| crystal | space group | case | theory | remark | result | experiment |
|---|---|---|---|---|---|---|
| GaAs, doped with 10^17.4 cm⁻³ Zn, grown at 600 °C with anion share 0.38 and 10^−1 bar of hydrogen, annealed at 400 °C | - | - | VASP (PBEsol with hybrid band edges) | an upper limit | log10 of the compensating charge density in cm⁻³ 12 | - |
| ZnTe, doped with 10^17.62 cm⁻³ P, grown at 1000 °C with anion share 0.31 | - | - | HSE (33% exact exchange) defect energies with mass action | in holes, at the solubility limit | log₁₀(doping limit/cm⁻³) 19.53 | - |
| MoNbCuS4 | Pm | - | DFT (r2SCAN) | - | ΔHf -0.98 eV/atom | - |
| GaAs:Be (N_Be = 10^18.5 cm⁻³, T_growth = 875 °C, anion share = 1) | - | - | Our DFT code (r²SCAN) | - | log10 of the hole concentration in cm⁻³ 18.49; common logarithm of the solubility per cubic centimeter 20.14; supersaturation expressed as a chemical potential difference -0.763 eV | - |
| GaKI2 | Cmcm | - | r²SCAN+rVV10 | - | density ρ 4.00 g cm⁻³; ΔE vs. competing phases 109 meV atom⁻¹; energy of cohesion 2.66 eV/atom | - |
| MgO | P63/mmc | (10-10) surface | DFT (r2SCAN) | - | IP 3.60 eV | MgO (Fm-3m): ionisation energy 6.7 eV (MIES) |
| CdS/GaAs heterostructure with an anion-first interface and +0.8% strain in GaAs | - | - | DFT (PBEsol) | - | magnitude of the barrier-layer strain εb 2.04 % | - |
| Be2AsI | I-42d | - | HSE06+D3 | - | net magnetic moment μ 0.00 μB per atom | - |
| Rb2Al2As2O7 | P-3m1 | - | DFT (r2SCAN) | - | cell volume per atom 17.2 A^3/atom | - |
| SrSO4 | I-42m | - | DFT (r2SCAN) | - | density ρ 3.56 g cm⁻³; ΔE vs. competing phases 19 meV atom⁻¹; energy of cohesion 5.09 eV/atom | SrSO4 (Pnma): density 3.96 g/cm³ (288 to 298 K) |
| AlMgSi | Pnma | - | DFT (r2SCAN) | - | net magnetic moment μ 0.00 μB per atom | - |
| PtLu | Cmcm | (0 1 0)-oriented surface | DFT (r2SCAN) | on (010), nearest to Pt | r2SCAN final-state (FS) energy of CH4 split into neighbouring adsorbates -0.11 eV | - |
| neighboring Y–vacancy pair in HfO2 (4-fold vacancy site, Δμ(O) = −4.5 eV) | - | - | Our DFT code (r²SCAN, Freysoldt) | - | thermal trap depth (1st electron) 2.03 eV; optical ionization energy of the first trapped electron 3.08 eV; U (correlation energy) 0.662 eV | - |
| Ba2PdAu | P21/m | - | DFT (r2SCAN) | - | calculated VBM–CBM gap 0.00 eV | - |
| BiYCl6 | R3 | - | r²SCAN+rVV10 | - | cell volume per atom 30.4 A^3/atom | - |
| ThK2P2 | P-3m1 | - | r²SCAN+rVV10 | - | cell volume per atom 29.4 A^3/atom | - |
| beryllium-doped c-BN grown at 850 °C (anion share 1) with a doping level of 10^18.5 cm⁻³ | - | - | Our DFT code (r²SCAN) | - | log10 of the hole concentration in cm⁻³ 17.82; common logarithm of the solubility per cubic centimeter 17.52; supersaturation expressed as a chemical potential difference 0.426 eV | - |
| Ti2NdCsO6 | P4/mmm | - | DFT (PBEsol) | - | surface energy weighted by Wulff facet area fractions 0.44 J/m^2; surface area fraction of the dominant form on the equilibrium crystal shape 46 %; flatness of the equilibrium crystal habit 2.75; elongation of the equilibrium crystal habit 1; 5 nm particle formation energy -2.979 eV/atom | - |
| NaBO2 | R-3c | - | DFT (r2SCAN) | - | net magnetic moment μ 0.00 μB per atom | - |
| AcBO3 | P2_1/m | (1 1 0)-oriented surface | DFT (r2SCAN) | - | surface energy 0.65 J/m^2 | - |
| La2Rh2Ga | C2/c | (11-1) surface | DFT (r2SCAN) | - | N adsorption energy with the functional used in this calculation -1.46 eV | - |
| NV⁻ defect in diamond containing 2.4% carbon-13 and strained by (−1, −1, 0)% | - | - | Our DFT code (PBE, 216 sites) and PyCCE | - | mean number of nuclear memory spins per centre 0.835; Ramsey dephasing time 0.601 µs | - |
| aluminum-doped 4H-SiC with a doping concentration of 10^18.8 cm⁻³, grown at 2200 °C, an anion share of 0.9 and a hydrogen pressure of 10^−1 bar | - | - | Our DFT code (r²SCAN) | hydrogen from H2 or its compound with the anion, whichever gives it the lower chemical potential; in holes, at the solubility limit | log₁₀(doping limit/cm⁻³) 20.64 | - |
| PaAcO4 | I4_1/a | - | DFT (r2SCAN) | - | density ρ 9.62 g cm⁻³; ΔE vs. competing phases 52 meV atom⁻¹; energy of cohesion 7.43 eV/atom | - |
| HfTiGe2S2 | P4/nmm | - | DFT (r2SCAN) | - | density ρ 7.28 g cm⁻³; ΔE vs. competing phases 74 meV atom⁻¹; energy of cohesion 5.19 eV/atom; DOS at EF 0.22 per eV per atom | - |
| InOF | Pbcm | (1 1 1)-oriented surface | r²SCAN+rVV10 | - | semilocal ionisation potential IP = E_vac − EV 6.69 eV; electron affinity (semilocal DFT) 4.89 eV | - |
| TcMoAs | Pnma | - | DFT (r2SCAN) | - | net magnetic moment μ 0.00 μB per atom | - |
| Si(110) covered with 2 atomic planes of AlP and topped with Al | - | - | Our DFT code (PBE) | - | electron SBH 1.05 eV; log10 DOS at mid-gap 13.61 per eV and cm²; ideal work of separation 1.79 J/m^2 | - |
| Ag2SeO4 | Fd-3m | - | DFT (PBEsol) | - | net magnetic moment μ 0.00 μB per atom | - |
| ZnIn2Ga2O7 | P63mc | (10-10) surface | DFT (r2SCAN) | - | IP 5.75 eV | - |
| Tl3SeBr | Pnma | - | HSE06+D3 | - | ΔHf -0.55 eV/atom | - |
| AlMgLi3Te2Se2 | Pnma | - | r²SCAN+rVV10 | - | ΔE vs. competing phases 47 meV atom⁻¹ | - |